## Co₂AlSi₂ (#164)
PW91 results
density of states within about 0.4 eV of the Fermi level: 0.333 states/eV per atom

## ordered InP₀.₂₅As₀.₅Sb₀.₂₅ (#65)
PBE results
density of states within about 0.4 eV of the Fermi level: 0.464 states/eV per atom

## SnPtSSe₃ (#156), neutral Pt on the Se site (site 3 of 3), 24 atoms/cell
PBE+D3(BJ) results
density of states within about 0.4 eV of the Fermi level: 0.167 states/eV per atom

## BaTaNb₂O₆ (#38), neutral interstitial Nb, 30 atoms/cell
r2SCAN results
density of states within about 0.4 eV of the Fermi level: 0.307 states/eV per atom

## K₂RuMoO₆ (#123), neutral O vacancy defect (next to 2 Ru), 30 atoms/cell
r2SCAN results
density of states within about 0.4 eV of the Fermi level: 0.334 states/eV per atom

## NbSnS₃Se (#156), Cl atom occupying a S lattice site (site 1 of 3), x_Cl = 8.33%
rev-vdW-DF2 results
remark: doubtful
density of states within about 0.4 eV of the Fermi level: 0.360 states/eV per atom

## Ti₃Co₃Ge₂Si (#143)
PBEsol results
density of states within about 0.4 eV of the Fermi level: 0.763 states/eV per atom

## Ti3VO8 (Cmmm), Bi substituting for Ti (site 1 of 2), 1 in 6
PBEsol results
remark: doubtful
density of states within about 0.4 eV of the Fermi level: 0.180 states/eV per atom
spin polarisation near the Fermi level: 44.69 %